Calculated properties

SevenNet-l3i5 (machine-learned potential) predicts that Cd<sub>Zn</sub><sup>×</sup> (site 1 of 2) in Mg<sub>3</sub>CdZn<sub>2</sub>O<sub>6</sub> (P3m1) (relative to the pure elements, supercell of 36 atoms) has an E<sub>f</sub> of 1.00 eV.